DFT results

When Ca2IrP4Rh3 (P-4m2) is calculated with r²SCAN, the imaginary part of the interband dielectric function at 0.5 eV is 59, the imaginary part of the interband dielectric function at 0.75 eV is 38, the imaginary part of the interband dielectric function at 1 eV is 30, the imaginary part of the interband dielectric function at 1.25 eV is 26, the imaginary part of the interband dielectric function at 1.5 eV is 21 and the imaginary part of the interband dielectric function at 2 eV is 15.
When Pt12Sn3Ti (P4/mmm) is calculated with r²SCAN, the imaginary part of the interband dielectric function at 0.5 eV is 22, the imaginary part of the interband dielectric function at 0.75 eV is 23, the imaginary part of the interband dielectric function at 1 eV is 31, the imaginary part of the interband dielectric function at 1.25 eV is 30, the imaginary part of the interband dielectric function at 1.5 eV is 32 and the imaginary part of the interband dielectric function at 2 eV is 38.
We ran r²SCAN on AuPtSb4 (P2_1/c) and found that its imaginary part of the interband dielectric function at 0.5 eV is 20, its imaginary part of the interband dielectric function at 0.75 eV is 17, its imaginary part of the interband dielectric function at 1 eV is 14, its imaginary part of the interband dielectric function at 1.25 eV is 29, its imaginary part of the interband dielectric function at 1.5 eV is 35 and its imaginary part of the interband dielectric function at 2 eV is 33.
We ran r²SCAN+rVV10 on AuBa2Sb3 (Fmmm) and found that its imaginary part of the interband dielectric function at 0.5 eV is 12, its imaginary part of the interband dielectric function at 0.75 eV is 12, its imaginary part of the interband dielectric function at 1 eV is 13, its imaginary part of the interband dielectric function at 1.25 eV is 13, its imaginary part of the interband dielectric function at 1.5 eV is 15 and its imaginary part of the interband dielectric function at 2 eV is 17.